First-principles data

When Ti2PtCu (P4/mmm) is calculated with r²SCAN, the absorption cross section per unit volume of a small sphere in water from 400 to 700 nm is 18 μm²/μm³ and the absorption cross section per unit volume of a small sphere in water from 700 to 1350 nm is 5.0 μm²/μm³.
When HfPd14Cu (P4/mmm) is calculated with r²SCAN, the absorption cross section per unit volume of a small sphere in water from 400 to 700 nm is 16 μm²/μm³ and the absorption cross section per unit volume of a small sphere in water from 700 to 1350 nm is 3.4 μm²/μm³.
We ran r²SCAN on La2RhIr (Amm2) and found that its absorption cross section per unit volume of a small sphere in water from 400 to 700 nm is 12 μm²/μm³ and its absorption cross section per unit volume of a small sphere in water from 700 to 1350 nm is 3.2 μm²/μm³.
We ran r²SCAN on Sc3RuGa2AlGe2 (Amm2) and found that its absorption cross section per unit volume of a small sphere in water from 400 to 700 nm is 8.8 μm²/μm³ and its absorption cross section per unit volume of a small sphere in water from 700 to 1350 nm is 3.7 μm²/μm³.
We ran r²SCAN on YPt2B2 (C2/c) and found that its absorption cross section per unit volume of a small sphere in water from 400 to 700 nm is 17 μm²/μm³ and its absorption cross section per unit volume of a small sphere in water from 700 to 1350 nm is 6.7 μm²/μm³.
When Hf2NiGe2 (C2/m) is calculated with r²SCAN, the absorption cross section per unit volume of a small sphere in water from 400 to 700 nm is 13 μm²/μm³ and the absorption cross section per unit volume of a small sphere in water from 700 to 1350 nm is 5.1 μm²/μm³.
When Mg4PdIn (I4/mcm) is calculated with r²SCAN, the absorption cross section per unit volume of a small sphere in water from 400 to 700 nm is 17 μm²/μm³ and the absorption cross section per unit volume of a small sphere in water from 700 to 1350 nm is 2.4 μm²/μm³.
We ran r²SCAN on BaSrZnGa (F-43m) and found that its absorption cross section per unit volume of a small sphere in water from 400 to 700 nm is 29 μm²/μm³ and its absorption cross section per unit volume of a small sphere in water from 700 to 1350 nm is 6.7 μm²/μm³.